GW (G₀W₀@r2SCAN) run on Au2O3 (gold sesquioxide) [Fdd2, No. 43] finished: calculated energy gap = 2.13 eV
hybrid DFT (HSE06) run on Ba2CoSbO6 [C2/m, No. 12] finished: calculated energy gap = 2.63 eV
DFT (r2SCAN) run on BaCaAl2 [C2/m] finished: calculated energy gap = 0.00 eV
GW (G₀W₀@r2SCAN) run on Lu3ScO6 [R-3] finished: calculated energy gap = 6.55 eV